rev-vdW-DF2 run on dissociation of adsorbed SiHI2 into SiHI* and I* on Si-terminated TaSi2(10-12) (remark: this method missed its lab check; no saddle, as the path falls straight to the products) finished: Ea along the proposed path (from the adsorbed reactant) = 0.08 eV
optB88-vdW//rev-vdW-DF2 run on loss of one I atom from adsorbed SiHI to the surface, forming SiH* and I*, on Si-terminated WSi2(112) in the tetragonal phase (remark: the same calculation in rev-vdW-DF2 missed its lab check; no saddle was found on the path) finished: Ea along the proposed path (from the adsorbed reactant) = 0.11 eV
rev-vdW-DF2 run on reaction Rh(C2H4)(Cp)* → Rh(Cp)* + C2H4* on Al/Rh-terminated RhAl(110) (remark: this method missed its lab check; no saddle, as the path falls straight to the products) finished: Ea along the proposed path (from the adsorbed reactant) = 0.61 eV
r2SCAN+rVV10//rev-vdW-DF2 run on dissociation of adsorbed Al(C2H5)Br2 into Al(C2H5)Br* and Br* on Al-terminated Al3Ta(110) (remark: the same calculation in rev-vdW-DF2 missed its lab check; no saddle was found on the path; the top lies below the separated reactants or products) finished: Ea along the proposed path (from the adsorbed reactant) = 0.32 eV, E_max(proposed path) − E(gas-phase reactant) = -1.96 eV